Within PBE, HfMoSe5 (I4mm) is found to have an electronic density of states near the Fermi level (within about 0.2 eV) of 0.645 states/eV per atom. Within LDA, AgCoCu4 (Cm) is found to have an electronic density of states near the Fermi level (within about 0.2 eV) of 0.977 states/eV per atom, a spin polarisation near the Fermi level of -66.85 % and a largest local spin magnetic moment μ_spin of 1.369 μ_B. Within optB86b-vdW, NiCu2Zn (P4/mmm) is found to have an electronic density of states near the Fermi level (within about 0.2 eV) of 0.287 states/eV per atom and an average electron speed at the Fermi level of 6.251 10⁵ m/s. AgZn (R-3m) (on the lattice of CuZn) was studied in r²SCAN+rVV10, where its electronic density of states near the Fermi level (within about 0.2 eV) equals 0.228 states/eV per atom and its average electron speed at the Fermi level equals 13.20 10⁵ m/s. CoGe2MnRu2 (P3m1) (on the lattice of MnFe2CoGe2) was studied in vdW-DF-cx, where its electronic density of states near the Fermi level (within about 0.2 eV) equals 0.421 states/eV per atom, its spin polarisation near the Fermi level equals 76.16 % and its largest local spin magnetic moment μ_spin equals 2.938 μ_B. AgB2LiSi2 (P-3m1) (on the lattice of LiCuB2Si2) was studied in LDA (VWN), where its electronic density of states near the Fermi level (within about 0.2 eV) equals 0.139 states/eV per atom. Hg2SeTe (R-3m) was studied in PBE, where its electronic density of states near the Fermi level (within about 0.2 eV) equals 0.602 states/eV per atom and its average electron speed at the Fermi level equals 6.053 10⁵ m/s. Within PBE, LaBi3 (Pm-3m) is found to have an electronic density of states near the Fermi level (within about 0.2 eV) of 0.585 states/eV per atom, an isotropic shear modulus μ (Hill approximation) of 10.37 GPa, an aggregate Young's modulus Y (VRH) of 29.17 GPa, a stiffness matrix element C11 of 55.39 GPa, a stiffness matrix element C12 of 50.35 GPa and a stiffness matrix element C44 of 23.82 GPa. Within PBEsol, CNNbW (Pmm2) is found to have an electronic density of states near the Fermi level (within about 0.2 eV) of 0.116 states/eV per atom. HgOsTaZn (P4mm) (at 8 GPa) was studied in PBEsol, where its electronic density of states near the Fermi level (within about 0.2 eV) equals 0.501 states/eV per atom and its average electron speed at the Fermi level equals 4.497 10⁵ m/s. Within PBE, CNNbV (P3m1) is found to have an electronic density of states near the Fermi level (within about 0.2 eV) of 0.673 states/eV per atom and an average electron speed at the Fermi level of 2.720 10⁵ m/s. Within AM05, Si3Sn (P-4m2) (on the lattice of GeSi3) (remark: doubtful) is found to have an electronic density of states near the Fermi level (within about 0.2 eV) of 0.025 states/eV per atom. Within PBE, C2NbTa (P-6m2) (on the lattice of TaNbN2) is found to have an electronic density of states near the Fermi level (within about 0.2 eV) of 0.718 states/eV per atom and an average electron speed at the Fermi level of 3.967 10⁵ m/s. Within AM05, HfN3TiV (P3m1) (+1.6% biaxial strain in the (10-10) plane) is found to have an electronic density of states near the Fermi level (within about 0.2 eV) of 0.491 states/eV per atom, an energy relative to the unstrained structure of 8.580 meV atom⁻¹ and an average in-plane stress (tensile positive) of 8.626 GPa. Within PBEsol, Nb2O4Se (C2/m) (at 6 GPa) is found to have an electronic density of states near the Fermi level (within about 0.2 eV) of 0.342 states/eV per atom. Within LDA, GaLiOTe (P3m1) is found to have an electronic density of states near the Fermi level (within about 0.2 eV) of 0.409 states/eV per atom and an average electron speed at the Fermi level of 6.021 10⁵ m/s.